According to DFT (PBEsol), tetragonal Ni2PdTi2 (P4/mbm) has a volume of 13 Å3/atom. At the MS0 level, a (110) film of InAgPtSc (thickness ≈ 12 Å, Au substituted for the outermost Ag) (remark: doubtful) shows a DOS near E_F (about ±0.2 eV) of 0.467 states/eV per atom. At the r2SCAN meta-GGA level, hexagonal AlCu3Ca2 (P63/mmc) shows a DOS near E_F (about ±0.4 eV) of 0.451 states/eV per atom. At the DFT-LDA level, monoclinic Pb2CaBr6 (C2/m) shows a bulk modulus of 24 GPa. According to r2SCAN meta-GGA, a Pb substitutional on Tl (Pb(Tl)) in rhombohedral CoTlF6 (R-3) (site fraction 1/4) has a lattice parameter a of 5.130 Å, a unit-cell parameter c of 14.28 Å, an average bond length at the dopant site (6 nearest neighbors) of 2.087 Å and a ΔV/V (per-atom volumes) of 0.995 %. According to SCAN, a Bi substitutional on Ge (Bi(Ge)) in cubic La4Ge3 (I-43d) (site fraction 1/12) (remark: doubtful) has a DOS near E_F (about ±0.4 eV) of 0.545 states/eV per atom. At the r²SCAN+SOC level, a neutral Si vacancy (V(Si)) (site 3 of 3) in monoclinic Si3CGe2 (Cm) (36-atom simulation cell) shows a DOS near E_F (about ±0.4 eV) of 0.160 states/eV per atom. At the BLYP level, a neutral Sc-on-Y antisite (Sc(Y)) in trigonal Al3Sc2YN6 (P-3m1) (48 atoms per supercell, pure elements as reference) (remark: doubtful: it includes the strain energy of another functional's geometry) shows a formation enthalpy of -1.4 eV. According to DFT (PBEsol), monoclinic Ag4AuPd (C2/m) has a volume of 16 Å3/atom. At the BEEF-vdW level, Nb2W4PtAl (Pm) shows a volume of 16 Å3/atom. At the DFT (PBEsol) level, In substituting for Zn (site 1 of 3) in YbZn11 (I41/amd) (1 in 22) shows a DOS near E_F (about ±0.4 eV) of 0.824 states/eV per atom. According to rev-vdW-DF2, YPtZnAl2 (I4mm) has a calculated E_g of 0.0 eV. At the DFT (PBEsol) level, the (010) orthorhombic MnTiSb surface (Pnma) (slab thickness = 5.7 Å) (remark: doubtful) shows a DOS near E_F (about ±0.2 eV) of 0.782 states/eV per atom, a spin polarization near the Fermi level of -0.76 % and a largest local magnetic moment (spin contribution) of 3.086 μ_B. According to vdW-DF, the (110) tetragonal RhV surface (P4/mmm) (slab thickness = 15.3 Å) (remark: doubtful: it includes the strain energy of another functional's geometry) has an E_surf of 2.4 J m⁻². According to r²SCAN+SOC, a Hg substitutional on Zn (Hg(Zn)) (site 1 of 3) in tetragonal Zn4Ag3PdSr2 (P-4m2) (doped with 25% mercury) has a DOS near E_F (about ±0.4 eV) of 0.445 states/eV per atom. According to GW (G₀W₀@PBEsol), wolframite TaInO4 has a calculated largest eigenvalue gap in the neighborhood of the Fermi level of 5.230 eV and a calculated E_LUMO − E_HOMO of 5.230 eV. According to PBEsol+DMFT, a Ni substitutional on Pt (Ni(Pt)) in L10 PtCo (P4/mmm) (site fraction 1/16) has a largest long-lived d-shell local moment in the paramagnetic state of 1.224 μ_B and a largest equal-time local magnetic moment of any d shell of 1.780 μ_B. According to DFT (PBEsol), a neutral Sb vacancy (V(Sb)) (site 7 of 8) in monoclinic Al3Ga5Sb8 (Cm) (48 atoms per supercell, pure elements as reference) (remark: doubtful) has a formation enthalpy of 2.7 eV. At the HSE06 hybrid DFT level, a (010) film of Au5Sc (~8 Å thick) shows a calculated E_g of 0.0 eV. At the DD-r²SCANH level, a Bi substitutional on Ge (Bi(Ge)) (site 3 of 3) in triclinic Ca5Ge3O11 (P-1) (site fraction 1/6) (remark: doubtful) shows a calculated largest eigenvalue gap in the neighborhood of the Fermi level of 3.636 eV. According to MACE-MPA-0 (machine-learned potential), P substituting for N (next to 4 Al and 2 In) in Sc2InAl3N6 (Pmm2) (1 in 24) has a ΔE_sub of 2.5 eV. At the HISS level, the (100) orthorhombic GaB2P3 surface (Imm2) (slab thickness = 8.4 Å) shows a calculated minimum vertical band gap of 1.932 eV. According to HSE06 hybrid DFT, a neutral Se vacancy (V(Se)) (site 1 of 2) in a sheet of NbSe2I2 (30-atom simulation cell) has a calculated largest eigenvalue gap in the neighborhood of the Fermi level of 2.104 eV and a calculated E_LUMO − E_HOMO of 2.104 eV. According to GAM, the (100) surface of Cd2Zn3Se5 (I-4m2) (8.2 Å film) (remark: doubtful: it includes the strain energy of another functional's geometry) has an E_surf of 0.3 J m⁻². At the HSE06 hybrid DFT level, a sheet of PbIn2F4 shows a calculated largest eigenvalue gap in the neighborhood of the Fermi level of 3.476 eV and a calculated E_LUMO − E_HOMO of 3.476 eV. At the r2SCAN meta-GGA level, the (100) tetragonal Ir2LaMg4 surface (P42/mnm) (slab thickness = 12.6 Å) shows an E_surf of 1.4 J m⁻². At the rVV10 level, Li2IrI6 (P-31m) shows a maximum zone-centre phonon frequency ω_max of the modelled cell of 236.6 cm⁻¹. At the DFT (PBEsol) level, the (010) surface of NbWMo2 (Immm) (9.0 Å film) shows an E_surf of 3.1 J m⁻². According to r2SCAN meta-GGA, a neutral Al-on-Lu antisite (Al(Lu)) in trigonal AlCuLu (P31m) (27 atoms per supercell, pure elements as reference) has a formation enthalpy of 1.3 eV. At the r²SCAN+D3(BJ) level, Ti2Sn3S6Se4 (P3m1) shows a lattice parameter a of 3.630 Å and a unit-cell parameter c of 29.94 Å. At the PET-MAD-S 1.6 (machine-learned potential) level, tetragonal AgY3Mg2 (P4/mmm) shows a volume of 26 Å3/atom. At the DFT (PBEsol) level, tetragonal Rh3Ru (I4/mmm) (remark: without LO-TO splitting) shows a top zone-centre optical mode of 223 cm⁻¹.